crystal	space group	theory	n_∞	electronic part of the relative permittivity (ε_el)	n(589 nm)	Δn(λ → ∞)	refractive-index anisotropy at 589 nm	Abbe value
IrBrCl₂	Cm	r²SCAN+rVV10 shifted to the HSE06 gap	2.23	4.99	2.34	0.214	0.264	14